First-principles data

When trigonal In$_3$NSb$_2$ (space group P3m1) is calculated with PET-MAD-S 1.6 (machine-learned potential) (remark: without LO-TO splitting), the highest-frequency Γ mode without LO–TO splitting is 513 cm-1.
We ran r2SCAN on cubic RhRuZrSc (space group F-43m) and found that its wavenumber of the lowest-lying optical phonon at the Brillouin zone centre (negative if imaginary) is 169.5 cm-1.
When cubic Ga$_3$Ca (space group Pm-3m) is calculated with HSEsol, the wavenumber of the lowest-lying optical phonon at the Brillouin zone centre (negative if imaginary) is 71.89 cm-1.
When tetragonal Ag$_2$YMg (space group P4/mmm) is calculated with r2SCAN, the calculated bandgap is 0.00 eV.
We ran PBEsol on tetragonal Ca$_3$Sr$_2$Rb (space group P4/mmm) (remark: without LO-TO splitting) and found that its highest-frequency Γ mode without LO–TO splitting is 136 cm-1.
We ran evGW0@PBEsol on CsKAuBi (space group Ama2) and found that its calculated direct band gap is 1.611 eV.
When orthorhombic AgCdCaBa (space group Amm2) is calculated with PET-OMAD-S (machine-learned potential), the formation energy is -0.23 eV per atom.
When rhombohedral Cu$_3$AgNi (space group R3m) is calculated with HSE06 (remark: doubtful), the V/N is 13.2 Å^3/atom.